First-principles data

Compound, Space group, Theory, Nearest-neighbour Pd–Pt distance [Å], Nearest-neighbour Sr–Pt distance [Å]
Sr2PdPt2, C2/c, DFT (r2SCAN), 2.69, 3.05